{"formula": "amorphous InGaZnO4 of low density (5.53 g/cm³)", "case": "Zn atom (with a share of the trapped electrons; neighbours O at 2.03, 2.05 and 2.09 Å; nearest metal In at 2.57 Å; 2.01 Å from the defect) at an O vacancy holding one H (charge -1; as H on metal; the missing O was bonded to 3 In and 1 Zn; nearest metals In at 1.7 Å, Zn at 2.0 Å, In at 2.5 Å, In at 2.7 Å and In at 2.8 Å)", "xc": "HSE06 on r2SCAN geometries", "remark": "such values missed their lab check; a learned potential made the glass; it may ionize in a larger cell; metals trap two of the electrons, and in HSE06 such forms are almost never as stable as charge +1", "QCC C_Q for Zn-67 [MHz]": 18.3, "asymmetry ηQ of the quadrupole coupling tensor": 0.58}
{"formula": "amorphous InGaZnO_x (In/Ga/Zn molar ratio 2/1/3)", "case": "Zn atom (bonded to 3 O and 1 H; to 4 O without the defect; 1.81 Å from the defect) at an O vacancy holding one H (charge -1; as H on metal; the missing O was bonded to 1 In, 1 Ga and 2 Zn; nearest metals In at 1.9 Å, Ga at 1.9 Å, Zn at 2.4 Å, Zn at 2.4 Å and Zn at 3.4 Å)", "xc": "HSE06 on r2SCAN geometries", "remark": "such values missed their lab check; a learned potential made the glass; it may ionize in a larger cell; metals trap two of the electrons, and in HSE06 such forms are almost never as stable as charge +1", "QCC C_Q for Zn-67 [MHz]": 37.5}
{"formula": "amorphous In-Zn mixed oxide with a molar In-to-Zn ratio of 1:3", "case": "Zn atom (bonded to 4 O; 3.35 Å from the defect) at interstitial H (charge -1; as H on metal; nearest metals Zn at 1.6 Å, Zn at 1.8 Å, Zn at 1.8 Å, Zn at 2.5 Å and Zn at 3.3 Å)", "xc": "HSE06 on r2SCAN geometries", "remark": "such values missed their lab check; a learned potential made the glass; usually not the lowest form at this charge", "QCC C_Q for Zn-67 [MHz]": -18.6}
{"formula": "amorphous In-Zn oxide (In:Zn = 1:1)", "case": "Zn atom (bonded to 4 O; 3.42 Å from the defect) at interstitial H (charge +1; as a hydroxyl; nearest metals Zn at 2.5 Å, Zn at 2.5 Å, In at 2.8 Å, In at 2.9 Å and In at 3.1 Å)", "xc": "HSE06 on r2SCAN geometries", "remark": "such values missed their lab check; a learned potential made the glass", "QCC C_Q for Zn-67 [MHz]": -16.8}
{"formula": "amorphous InGaZnO_x (In/Ga/Zn molar ratio 3/1/2)", "case": "Zn atom (bonded to 4 O at 1.92 to 2.02 Å), quenched sample no. 3, free of defects", "xc": "r²SCAN", "remark": "such values missed their lab check; a learned potential made the glass", "QCC C_Q for Zn-67 [MHz]": 19.6, "asymmetry ηQ of the quadrupole coupling tensor": 0.37}
{"formula": "amorphous InGaZnO_x (In/Ga/Zn molar ratio 5/1/6)", "case": "Zn atom (bonded to 4 O; 3.33 Å from the defect) at an O vacancy holding two H (charge +2; as one H on metal and a hydroxyl; the missing O was bonded to 1 In, 1 Ga and 1 Zn; nearest metals Zn at 1.7 Å, Ga at 2.0 Å, In at 2.8 Å, Zn at 3.3 Å and Zn at 3.3 Å)", "xc": "HSE06 on r2SCAN geometries", "remark": "such values missed their lab check; a learned potential made the glass", "QCC C_Q for Zn-67 [MHz]": 23.6}
{"formula": "amorphous Ga-Zn mixed oxide with a molar Ga-to-Zn ratio of 1:5", "case": "Zn atom (bonded to 4 O at 1.90 to 2.10 Å), quenched sample no. 1, free of defects", "xc": "HSE06 on r2SCAN geometries", "remark": "such values missed their lab check; a learned potential made the glass", "QCC C_Q for Zn-67 [MHz]": 38.5}
{"formula": "amorphous In-Ga-Zn oxide (In:Ga:Zn = 1:1:2)", "case": "Zn atom (bonded to 4 O; 3.42 Å from the defect) at interstitial H (charge +1; as a hydroxyl; nearest metals Ga at 2.3 Å, Zn at 2.4 Å, Zn at 2.5 Å, Zn at 2.6 Å and In at 3.1 Å)", "xc": "LAK on r2SCAN geometries", "remark": "such values missed their lab check; a learned potential made the glass", "QCC C_Q for Zn-67 [MHz]": -24.9}
{"formula": "amorphous In-Zn mixed oxide with a molar In-to-Zn ratio of 1:2", "case": "Zn atom (neighbours O at 1.96, 2.04, 2.08 and 2.09 Å; H at 1.73 Å; nearest metal Zn at 2.60 Å; 1.73 Å from the defect) at interstitial H (charge -1; as H on metal; nearest metals Zn at 1.7 Å, Zn at 1.7 Å, Zn at 1.8 Å, Zn at 2.8 Å and In at 3.2 Å)", "xc": "LAK on r2SCAN geometries", "remark": "such values missed their lab check; a learned potential made the glass; it may ionize in a larger cell; usually not the lowest form at this charge", "QCC C_Q for Zn-67 [MHz]": 19.1, "asymmetry ηQ of the quadrupole coupling tensor": 0.84}
{"formula": "amorphous In-Zn mixed oxide with a molar In-to-Zn ratio of 1:5", "case": "Zn atom (bonded to 4 O at 1.91 to 2.11 Å) (the higher in coupling of 2 such), quenched sample no. 2, free of defects", "xc": "HSE06 on r2SCAN geometries", "remark": "such values missed their lab check; a learned potential made the glass; the sign means little, as η is near 1", "QCC C_Q for Zn-67 [MHz]": -20.2}